formula, system, theory, remark, intrinsic-atomic-orbital (IAO) charge of Al (ground state) [e]
a-Al2O3 on a-In3GaZn2O8, Al atom (bonded to 5 O at 1.83 to 1.89 Å; 2.6 Å from the defect's centre; 4.9 Å into the amorphous Al2O3 from the interface) at interstitial H (charge +1; 4.1 Å into the amorphous Al2O3 from the interface) in a stack, hybrid DFT (HSE06), one small model of the interface; includes a wider rearrangement of the stack, 1.33
Al2O3/Al0.25Ga0.75N(0001) interface, Al atom (bonded to 4 O at 1.71 to 1.81 Å; 2.5 Å from the defect's centre; 4.2 Å into the amorphous Al2O3 from the interface at the N face (000-1) of Al0.25Ga0.75N) at an O vacancy (charge +1; spin moment 1 μB; 3.2 Å into the amorphous Al2O3 from the interface at the N face (000-1) of Al0.25Ga0.75N) in a stack, hybrid DFT (HSE06), one small model of the interface; the glass has partly ordered, 1.32
amorphous HfO2 on amorphous Al2O3, Al atom (bonded to 3 O at 1.78 to 1.83 Å and 1 Hf at 3.04 Å; 1.6 Å from the defect's centre; 0.2 Å into the amorphous HfO2 from the interface) at an O vacancy (charge 0; 1.7 Å into the amorphous HfO2 from the interface) in a stack, hybrid DFT (HSE06), one small model of the interface, 0.77
a-Al2O3 on a-SiO2, Al atom (bonded to 1 H at 1.62 Å and 3 O at 1.71 to 1.81 Å; bonded to the added H; at the interface) at interstitial H (charge -1; 0.3 Å into the amorphous SiO2 from the interface) in a stack, hybrid DFT (HSE06), one small model of the interface; includes a wider rearrangement of the stack; atoms move off their sites, 1.24
amorphous Al2O3 on amorphous InGaZnO4, Al atom (bonded to 4 O at 1.75 to 1.80 Å; 3.2 Å from the defect's centre; 0.4 Å into the amorphous Al2O3 from the interface) at interstitial H (charge +1; 2.2 Å into the amorphous InGaZnO4 from the interface) in a stack, hybrid DFT (HSE06), one small model of the interface; includes a wider rearrangement of the stack, 1.32
a-Al2O3 on a-InGaZn4O7, Al atom (bonded to 5 O at 1.77 to 1.96 Å; 1.8 Å into the amorphous Al2O3 from the interface) in a stack, hybrid DFT (HSE06), one small model of the interface, 1.22
epitaxial Al0.25Ga0.75N on GaN(0001) with no misfit strain relaxation, Al atom (bonded to 1 H at 1.77 Å and 4 N at 1.92 to 2.00 Å; bonded to the added H; 4.2 Å into the Al0.25Ga0.75N from the interface at the Ga face (0001) of GaN) at interstitial H (charge -1; 4.8 Å into the Al0.25Ga0.75N from the interface at the Ga face (0001) of GaN) in a stack, hybrid DFT (HSE06), one small model of the interface; the alloy is an ordered stand-in, 1.03